DFT results

- Mg-Ti co-doped wurtzite GaN with 16.7% Mg and 16.7% Ti on the cation sites, (0001) film at +2% biaxial strain, one quasi-random Ga32Mg8Ti8N48 cell, lowest unconstrained path found for polarization reversal in 48 formula units: GGA-PBEsol (remark: not checked against measurements) switching barrier E_b 71.1 meV per formula unit
- polar Pca2₁ phase of ZrO2 with 9.38 cat.% Sc and 9.38 cat.% V, stress-free, one quasi-random Zr26Sc3V3O64 cell, lowest unconstrained path found for polarization reversal in 32 formula units: GGA-PBEsol (remark: not checked against measurements) switching barrier E_b 9.7 meV per formula unit
- Ca-Si co-doped wurtzite AlN with 16.7% Ca and 16.7% Si on the cation sites, (0001) film at +1% biaxial strain, one quasi-random Al32Ca8Si8N48 cell, uniform polarization reversal through the layered hexagonal structure: r2SCAN+rVV10 (remark: not checked against measurements) switching barrier E_b 425.3 meV per formula unit, relative energy of the reversed state (initial state = 0, dopants not redistributed) -7.3 meV per formula unit, ferroelectric polarization P_s along c, half of the total reversal 2P_s 123.1 μC cm⁻²
- polar orthorhombic (Pca21) Hf0.5Zr0.5O2 with Pr on 6.25% of the cation sites and compensating vacancies on 1.56% of the O sites, stress-free, one quasi-random Hf15Zr15Pr2O63 cell, uniform polarization reversal through the tetragonal structure: GGA-PBEsol (remark: not checked against measurements; the tetragonal structure is distorted) switching barrier E_b 47.2 meV per formula unit, relative energy of the reversed state (initial state = 0, dopants not redistributed) 32.2 meV per formula unit, ferroelectric polarization P_s along c, half of the total reversal 2P_s 48.3 μC cm⁻²
- HfO2 in the polar orthorhombic phase (space group Pca2_1, No. 29) with uncompensated V_O on 3.12% of O sites, (111) film at +2% biaxial strain, Hf32O62 cell, uniform polarization reversal with the polar and spacer layers swapping roles: r²SCAN (remark: not checked against measurements; another path to the same state is lower) switching barrier E_b 59.3 meV per formula unit
- polar orthorhombic (Pca21) Hf0.5Zr0.5O2 with Lu on 6.25% of the cation sites and compensating vacancies on 1.56% of the O sites, (001) film at +2% biaxial strain, one quasi-random Hf15Zr15Lu2O63 cell, uniform polarization reversal with oxygen crossing the cation planes, through Pbcm: GGA-PBEsol (remark: not checked against measurements) switching barrier E_b 156.4 meV per formula unit, relative energy of the reversed state (initial state = 0, dopants not redistributed) 3.5 meV per formula unit, ferroelectric polarization P_s along c, half of the total reversal 2P_s 68.4 μC cm⁻²
- Al-doped wurtzite ZnO with Al on 4.17% of cation sites and charge-compensating vacancies on 2.08% of cation sites, stress-free, one quasi-random Zn45Al2O48 cell, lowest unconstrained path found for polarization reversal in 48 formula units: HSE06 on r2SCAN+rVV10 geometries (remark: not checked against measurements) switching barrier E_b 41.4 meV per formula unit
- Hf0.5Zr0.5O2:Ce (Pca2₁, Ce on 12.5% of cation sites), (001) film at +2% biaxial strain, one quasi-random Hf14Zr14Ce4O64 cell, uniform polarization reversal with the polar and spacer layers swapping roles: GGA-PBEsol (remark: not checked against measurements) switching barrier E_b 13.6 meV per formula unit, relative energy of the reversed state (initial state = 0, dopants not redistributed) 3.6 meV per formula unit, ferroelectric polarization P_s along c, half of the total reversal 2P_s 41.5 μC cm⁻²